| Compound | Symmetry | Method | ε′(633 nm) | Imaginary part of the dielectric function at 633 nm |
|---|---|---|---|---|
| Zr5Ir2 | C2/c | r2SCAN | -0.83 | 22 |
| HfTaTc2 | Fm-3m, no. 225 | r2SCAN | 19 | 14 |
| Ni21SnB20 | Pm-3m, no. 221 | r2SCAN | -4.5 | 13 |
| CaNi2P4 | I4/mmm, no. 139 | r2SCAN | 6.8 | 13 |
| TaCuGe | Pnma | r2SCAN | 6.0 | 19 |
| ordered Au3In0.75Ga0.25 | P4/mmm, no. 123 | r2SCAN | -15 | 12 |
| Ta14NbIr | Cmmm | r2SCAN | -3.3 | 17 |
| Sr2Pt3GaSn4 | P-4m2 | r2SCAN | -9.2 | 15 |
| Nb2Ga3Ge | C2/m, no. 12 | r2SCAN | 6.9 | 25 |
| ScMgAu4Al2 | R-3m, no. 166 | r2SCAN | -12 | 16 |
| V5Cr4Rh | P4/mmm, no. 123 | r2SCAN | 12 | 27 |
| Cu2At3 | Imm2 | r²SCAN+rVV10 | 2.9 | 0.99 |
| Hf3AgN | Cmcm, no. 63 | r2SCAN | 4.3 | 19 |
| SrCaNi4Sn2 | P-6m2, no. 187 | r2SCAN | -0.52 | 9.7 |
| CsRb4NaBi2 | P-6m2 | r²SCAN+rVV10 | 8.9 | 6.4 |
| Sc2Pt3Cu4 | C2/m, no. 12 | r2SCAN | 5.1 | 17 |
| HfPd6Cu | P4/mmm, no. 123 | r2SCAN | 8.6 | 19 |
| Y2Ni4Ge3Si | P-4m2 | r2SCAN | -3.8 | 13 |
| KCu6P2 | P4/mmm, no. 123 | r2SCAN | 2.0 | 10 |
| La4NiCu3 | Pm | r2SCAN | -8.1 | 18 |
| Ba3In3Al2 | Cmcm, no. 63 | r2SCAN | 2.9 | 24 |
| FePdO4 | I41md, no. 109 | r²SCAN+U | 7.4 | 10 |
| Au7Zn3Ga | C2/m, no. 12 | r2SCAN | -21 | 16 |
| TiRuRhSb | I-4m2, no. 119 | r2SCAN | 20 | 25 |